Computed values

rev-vdW-DF2 run on P diffusion in Ir toward the stepped (211) surface, 1.4 × 10¹⁴ P atoms/cm², migration from the most favorable site 2.15–4.3 Å deep to the most favorable one no deeper than 2.15 Å (remark: not checked against measurements; metastable, as a structure with a displaced host atom lies over 1 eV lower; the saddle leads to a state with a displaced host atom; not the effective barrier, as the route passes a lower minimum that would trap the atom) finished: energy of the saddle point relative to the starting site (without zero-point energy) = 0.11 eV